Simulation summary

Q: What does rigid-ion Morse (force field) give for Zr6TiGeO16 (C2, monoclinic)?
A: The min. optical phonon freq. at Γ (imag. as negative) is 71.72 cm-1.

Task: estimate the GGA-PBE result for lanthanum lutetium oxide (LaLuO3) (P3m1, trigonal) (+6.75% shear strain between [0001] and [1-100]) (remark: without LO-TO splitting).
Answer: ω_max(Γ) 519 cm-1

Q: What does GFN1-xTB (tight binding) give for W2Mo2Se7Te (Pm) (-0.75% biaxial strain in the (100) plane) (remark: doubtful: it relaxed to a cell whose proportions differ from the given one's by over 8%)?
A: The computed direct band gap is 1.262 eV.

Q: What does SCAN give for In2GaP3 (I-4m2) (on the lattice of In2GaAs3)?
A: The computed bandgap energy is 0.50 eV.

Task: estimate the GGA-PBE result for MgZnTe2 (Cm).
Answer: density ρ 4.499 g/cm³ and mean distance to the closest neighbouring atom 2.709 Å

Q: What does LDA+SOC give for a 2D form of ordered GeSe0.5Te0.5 (+2% uniaxial strain in its plane, at right angles to a shortest lattice vector, other dimensions held)?
A: The ionization potential (IP) is 4.56 eV.

Q: What does GGA-PBEsol give for ordered AlSb0.75P0.25 (P-43m, cubic) (+2% uniaxial strain along [111])?
A: The volume is 27.1 A^3/atom.

Task: estimate the GGA-PBEsol result for TiTaRu2 (P4/mmm) (+0.5% biaxial strain in the (001) plane).
Answer: mean Fermi speed 3.116 10⁵ m/s, strain energy 0.621 meV atom⁻¹ and average in-plane stress (σ_xx + σ_yy)/2 (tensile > 0) 0.979 GPa

Task: estimate the r2SCAN+rVV10 result for Al2O2Se (I4/mmm, tetragonal).
Answer: near-Fermi-level density of states (DOS, window half-width ≈ 0.2 eV) 0.129 states/eV per atom

Q: What does PBE+D3(BJ) give for cadmium platinum bromide (CdPtBr6) (R-3m, rhombohedral)?
A: The density ρ is 4.782 g/cm³, the mean distance to the closest neighbouring atom is 2.537 Å, the unit-cell edge length a is 11.71 Å, the cell parameter along the c axis is 6.908 Å and the average Br-site bond length (first coordination sphere) is 2.499 Å.

Task: estimate the GGA-PBE result for β-tridymite SiO2 (P6_3/mmc, hexagonal) (+0.8% biaxial strain in the (10-10) plane).
Answer: strain energy 1.468 meV atom⁻¹ and average in-plane stress (σ_xx + σ_yy)/2 (tensile > 0) 1.777 GPa

Q: What does GGA-PBE give for α-NaH2N (Fddd, orthorhombic) (+3% uniaxial strain along [001])?
A: The conduction-band effective mass is 0.45 m₀.